1. CoSi2, non-close-packed step running along [11-2] on the (111) surface, structure: fluorite (C1), reconstruction: none, terrace termination: full Si-Co-Si layer, step height: one layer, vicinal surface: (132), terrace width: 7.5 Å, edge termination: third lowest in PBEsol energy at mid-range μ, least coordinated atom: Co (CN 4), Si deficiency relative to bulk and terraces: 1 per period: r2SCAN+rVV10 on rescaled PBEsol geometries (remark: this method missed its lab check) step formation energy per period at chemical potentials midway between the elemental limits 2232 meV, step formation energy β per unit length (chemical potentials halfway between the elemental limits) 343.4 meV/Å, step formation energy per period in the Co-rich limit (μ_Co of pure Co) 1908 meV, step formation energy per period in the Si-rich limit (μ_Si of pure Si) 2556 meV
2. methylated amorphous SiO2 with 2.8 Si-CH3/nm² and 1.4 OH/nm² (model of SiOCH), reaction O-H* + Mo(cht)(CO)3 → O-Mo(CO)3(cht·H)* (Mo(cht)(CO)3 = tricarbonyl(cycloheptatriene)molybdenum), A = 1.45 nm² per cell: optB88-vdW//r2SCAN+rVV10 (remark: not checked against measurements; a structure isn't fully relaxed; one patch of a glass that a learned potential made; the slab may have a lower form) ΔE, separated reactants → adsorbed products -0.81 eV
3. Be–Se pair (neutral atoms, isolated), lowest-energy state found, classical scattering from the repulsive branch, as a function of c.m. collision energy: scalar-relativistic MP2 (remark: not checked against measurements) cross section for momentum transfer at an energy of 100 eV 2.04 Å², cross section for momentum transfer at an energy of 300 eV 1.05 Å², cross section for momentum transfer at an energy of 1000 eV 0.457 Å², cross section for momentum transfer at an energy of 3000 eV 0.174 Å²
4. amorphous InGaZnO4 of low density (5.24 g/cm³), O atom (bonded to 2 In and 1 Zn at 1.97 to 2.06 Å), defect-free, quenched sample 7: r²SCAN (remark: such values missed their lab check; a learned potential made the glass) ¹⁷O quadrupole coupling constant (C_Q) 2.95 MHz, quadrupolar asymmetry parameter η_Q 0.63
5. Cu2O(100) with 5.6 bridging OH per nm² (a model of copper's native oxide), reaction [C5H7O2]* + Ru(EtCp)2 → EtCp* + [C5H7O2]Ru(EtCp)* (Ru(EtCp)2 = bis(ethylcyclopentadienyl)ruthenium) at a full inhibitor layer of acetylacetone (enol) (bound by Hacac + OH* → C5H7O2* + H2O; 2.8 per nm²), 1.43 nm² cell, gas at 10 Pa: transition-state theory on HSE06-D3(BJ)//r2SCAN+rVV10 (remark: not checked against measurements; from a constrained structure, not a true saddle; the constraint may raise the top; with estimated vibrations) log10 k_fwd (k_fwd in s⁻¹, adsorbed reactant) at 250 °C -22.8
6. beta-Si3N4, Nb on the Si site (Nb_{Si}), charge-state-specific ground-state geometry: DD-r2SCAN (remark: not checked against measurements) Ω_rel for q = -1 with E_F at the valence-band maximum 12.1 Å³, charge-state -1 relaxation volume, Fermi level pinned to the conduction band edge 9.8 Å³
7. vacuum-separated HfO2 (100) slab containing 6 cation planes and constructed from the non-centrosymmetric orthorhombic structure (space group Pca2_1), P ∥ c, 1 × (O → 2 F) per face, 25 Å² cell: HSE06 on r2SCAN+rVV10 geometries (remark: this method missed its lab check; the k-mesh can miss a band edge) ionization energy from the bulk VBM averaged over both surfaces 9.10 eV
8. amorphous In-Zn oxide (In:Zn = 1:1), O atom (neighbours Zn at 1.95 Å (which has 5 O), Zn at 2.02 Å (4 O), In at 2.16 Å (4 O), In at 2.17 Å (5 O)), defect-free, quenched sample 2, 1 eV broadening, energy scale calibrated to ZnO's measured peak: LAK with a full core hole on r2SCAN geometries (remark: not checked against measurements; a learned potential made the glass) peak absorption cross section at the oxygen K edge (1st peak out of 3) 0.82 Mb, O K-edge XAS intensity at the top of peak 2 of 3 (as a cross section) 0.96 Mb, O K-edge absorption cross section at the 3rd of 3 peaks 0.41 Mb
9. cubic AlAs (space group F-43m, #216), glide on (111) with slip vector 1/2[1-10], shuffle-set slip: PBEsol on r2SCAN geometries (remark: not checked against measurements) unstable stacking fault energy γ_usf with relaxation only normal to the slip plane 1026 mJ/m²
10. one Ti atom on free-standing monolayer 1H-MoS2 with a vacancy of one Mo and three of its S neighbours (cut from the upper face): r2SCAN+rVV10 (remark: this method missed its lab check) binding strength at the deepest site, measured from the isolated atom (positive if bound) 7.03 eV, ΔE at the most stable site vs. bulk Ti -2.15 eV, energy at the global minimum site vs. adatom on the pristine sheet -4.59 eV
11. fluorine loss from adsorbed SiClF (SiClF* → SiCl* + F*) on the Si/Ti-terminated C54-TiSi2(131) slab with bulk axes a < b < c: harmonic transition-state theory on RPBE//rev-vdW-DF2 decadic logarithm of the forward rate coefficient in s⁻¹ at 200 °C 11.3, decadic logarithm of the forward rate coefficient in s⁻¹ at 300 °C 11.6, decadic logarithm of the forward rate coefficient in s⁻¹ at 400 °C 11.8, log10 of the backward rate constant in site⁻¹ s⁻¹ at 300 °C and unit coverages 6.7
12. Ru(0001) (clean surface), C atom (in C14H16Ru; bonded to 3 H and C; one of 2 alike) of reacted Ru(EtCp)2 (split into C14H16Ru (on Ru) and 2 × H (on Ru)), at a coverage of 0.99/nm²: r2SCAN ΔSCF on r2SCAN+rVV10 geometries (remark: not checked against measurements; other products may be lower; the hole is probably overscreened in this small cell; a charge-transfer final state, so the main line may lie higher) core-level C 1s binding-energy shift (relative to C bonded to 3 H and C in gaseous Ru(EtCp)2, after adding the adsorbate-free surface's work function) 0.19 eV, final-state (screening) part of the C 1s shift (relative to C bonded to 3 H and C in gaseous Ru(EtCp)2, after adding the adsorbate-free surface's work function) -1.35 eV
13. Si, Mn on a lattice site (Mn_{Si}), total spin moment of 2 μB in the +1 charge state and 3 μB in the 0 charge state: r²SCAN (remark: may be a broken-symmetry spin state; such values missed their lab check) structural relaxation energy of the q = +1 state from the atomic positions of the q = 0 state 0.08 eV, Huang–Rhys factor S for relaxation in charge state +1 from the geometry of charge state 0 4.2, effective phonon frequency ħΩ for charge state +1 in the +1/0 configuration coordinate diagram 19 meV, structural relaxation energy of the q = 0 state from the atomic positions of the q = +1 state 0.05 eV, Huang–Rhys factor S for relaxation in charge state 0 from the geometry of charge state +1 2.7, effective phonon frequency ħΩ for charge state 0 in the +1/0 configuration coordinate diagram 17 meV
14. bare Mo(110) slab, reaction MoCp2H2 → MoH(C5H5)2* + H* (MoCp2H2 = bis(cyclopentadienyl)dihydridomolybdenum), A = 1.12 nm² per cell: RPBE//r2SCAN+rVV10 (remark: not checked against measurements; the product isn't quite the equation's) ΔE, separated reactants → adsorbed products -1.62 eV
15. Bi_Sn in free-standing monolayer 1T-SnS2: r2SCAN+rVV10 stable charge state at midgap Fermi level 0.00 e
16. MoSi2-type Au2Al, structure optimized with r2SCAN: PBEsol (remark: the lattice has imaginary phonons at 295 K in one or more functionals) (ρ₀λ)_a, constant mean free path 10.0 ×10⁻¹⁶ Ω m², resistivity–mean free path product for transport along c, constant-λ approximation 14.1 ×10⁻¹⁶ Ω m², ρ×λ figure of merit (constant mean free path, from the isotropic average of the conductivity tensor) 11.1 ×10⁻¹⁶ Ω m²
17. TiN(111), with a full layer of O in the places of the next N, and H on one O in three, reaction O-H* + Mo(MeCp)(CO)2(NO) → O-Mo(CO)2(NO)* + MeCpH (Mo(MeCp)(CO)2(NO) = dicarbonyl(methylcyclopentadienyl)(nitrosyl)molybdenum), 0.93 nm² cell: RPBE//r2SCAN+rVV10 (remark: r2SCAN+rVV10 missed its lab check on barriers; the path was followed in a higher electronic state) reaction barrier from the adsorbed state 2.18 eV, transition-state energy relative to the separated reactants 2.29 eV
18. one Cu atom on free-standing pristine monolayer 1H-MoS2, at 6% biaxial tension, relaxed adsorption geometry: r2SCAN+rVV10 (remark: this method missed its lab check) atom-to-midplane distance of the sheet 2.57 Å
19. am-Ga2O3, O atom (bonded to 3 Ga; 2.72 Å from the defect) at interstitial H (charge -1; as H on metal; nearest metals Ga at 1.5 Å, Ga at 3.0 Å, Ga at 3.1 Å, Ga at 3.1 Å and Ga at 3.2 Å): r²SCAN (remark: such values missed their lab check; a learned potential made the glass; usually not the lowest form at this charge) ¹⁷O quadrupole coupling constant (C_Q) 4.57 MHz, quadrupolar asymmetry parameter η_Q 0.26
20. 3R-MoS2 (space group R3m), Cl on S's site, on the 3a site with 3 Mo neighbours at a mean 2.40 Å: DD-RSH-CAM minimum Cl–Mo interatomic distance in charge state 0 2.46 Å, Cl off-site displacement, q = 0 0.18 Å, minimum Cl–Mo interatomic distance in charge state -1 2.56 Å, Cl off-site displacement, q = -1 0.16 Å
21. Sr–Sb pair (neutral atoms, isolated), lowest potential curve found, separated-atom asymptote set to zero: scalar-relativistic MP2 (remark: not checked against measurements; less sure, as one determinant describes the pair poorly) pair interaction energy at an interatomic distance of 2.8 Å -0.219 eV
22. gas-phase silylation TS for TiI4 + Si2H6 → Ti(SiH3)I3 + SiH3I, singlet reaction channel: ωB97X-D3(BJ) distance between the Ti and I atoms of the bond being broken 2.72 Å, MBO(Ti–I) for the breaking bond 0.73, length of the breaking Si–Si bond 2.73 Å, breaking Si···Si Mayer bond order 0.34, forming Ti–Si bond length 2.51 Å, Mayer bond order between the bond-forming Ti and Si atoms 0.77
23. CH3NCH* → CH2NCH* + H* step on ruthenium/silicon-terminated CsCl-type RuSi(110): harmonic transition-state theory on RPBE//rev-vdW-DF2 decadic logarithm of the forward rate coefficient in s⁻¹ at 200 °C -4.8, decadic logarithm of the forward rate coefficient in s⁻¹ at 300 °C -1.9, decadic logarithm of the forward rate coefficient in s⁻¹ at 400 °C 0.1, log10 of the backward rate constant in site⁻¹ s⁻¹ at 300 °C and unit coverages 5.1
24. perovskite SrTiO3:La,Al (2 La_Sr + 2 Al_Ti per 8 f.u.), solid solution modeled by a single SQS, zero applied stress, Cm space group, a ≤ b ≤ c in pseudocubic notation: PBEsol (remark: the same calculation in r2SCAN+rVV10 missed its lab check; functionals disagree on whether it's polar; the cell is polar, so this may be a frozen ferroelectric's response; omits the quantum motion that keeps real SrTiO3 non-polar) frequency of the a-polarised soft phonon 64 1/cm, frequency of the b-polarised soft phonon 92 1/cm, soft-mode wavenumber along c 92 1/cm, soft-mode share of the a-axis lattice permittivity 0.85, soft-mode fraction of the ionic dielectric constant along b 0.36, soft-mode fraction of the ionic dielectric constant along c 0.36
25. polar orthorhombic (Pca21) ZrO2 with Y on 6.25% of the cation sites and compensating vacancies on 1.56% of the O sites, coherent with the (001) plane of the polar phase at -3% biaxial strain, in its own most stable orientation, one SQS supercell (Zr30Y2O63): PBEsol (remark: not checked against measurements) energy relative to the polar orthorhombic Pca2_1 film -58.2 meV per formula unit
26. silicon solute at the Σ3[1-10](112) symmetrical tilt grain boundary in body-centered cubic tungsten, on a W site at a distance of 1.4 Å from the grain boundary plane, 1 solute atom per 0.74 nm² of boundary: r²SCAN (remark: this method missed its lab check) solute segregation energy, referenced to a substitutional site in bulk W (negative values favour segregation) -0.41 eV
27. the reactant complex of the gas-phase reaction MoOF4 + C6H5OH → MoO(OC6H5)F3 + HF, singlet; second reactant: a molecular model of a phenolic hydroxyl; surface modeled: an oxidised carbon mask, or a resist: r2SCAN-D4//ωB97X-D3(BJ) (remark: not checked against measurements) enthalpy relative to the separated reactants at 298 K -56.3 kJ mol⁻¹
28. corundum (Al2O3), C on the Al site neighboring Y on the Al site (C_{Al}–Y_{Al}), q = +1, point group C1: HSE06 at r2SCAN's lattice average distance between the defect C atom and 3 neighboring O atoms 1.288 Å
29. the reaction RhCl3* → RhCl2* + Cl* on Al/Rh-terminated RhAl(110): harmonic transition-state theory on optB88-vdW//rev-vdW-DF2 (remark: the same calculation in rev-vdW-DF2 missed its lab check on barriers; it probably has a faster way to split) decadic logarithm of the forward rate coefficient in s⁻¹ at 200 °C 12.0, decadic logarithm of the forward rate coefficient in s⁻¹ at 300 °C 12.1, decadic logarithm of the forward rate coefficient in s⁻¹ at 400 °C 12.2, log10 of the backward rate constant in site⁻¹ s⁻¹ at 300 °C and unit coverages 4.4, log10 of the reactive sticking coefficient at 300 °C 0.0
30. a-In–Ga–Zn–O with cation ratio In:Ga:Zn = 3:1:1, O atom (bonded to 4 In at 2.13 to 2.39 Å), defect-free, melt-quenched sample 4: r²SCAN (remark: such values missed their lab check; a learned potential made the glass) ¹⁷O quadrupole coupling constant (C_Q) 1.17 MHz, quadrupolar asymmetry parameter η_Q 0.41
31. H-loss channel forming AsH(OH)⁻ in DEA to gaseous AsH2(OH): PBE0-D3(BJ)//ωB97X-D3(BJ) (remark: not checked against measurements) 0 K thermochemical limit for the reaction 1.95 eV
32. 4H-SiC, Si vacancy neighboring an O interstitial (V_{Si}–O_{i}), 4H polytype, charge +1, spin 1/2, on the hexagonal site of Si, about Cs symmetry, nucleus: Si with 4 C at 1.84 to 1.89 Å, 1.84 Å from the atom with the most spin, mean of 3 alike: r2SCAN on HSE06 geometries (remark: a lower, rearranged state exists) atomic spin population (Voronoi partitioning) 0.007 electrons